Calculated properties

Compound	Symmetry	System	Method	Lattice parameter along the a axis [Å]	b [Å]	Cell parameter along the c axis [Å]	Average of the 6 shortest interatomic distances from the doping site [Å]	Relative change in volume per atom [%]
TiSnNbS₆ (titanium tin niobium sulfide)	Cm	bismuth replacing tin, 16.7% Bi	r2SCAN+D3(BJ)	13.14	3.498	8.470	2.691	1.019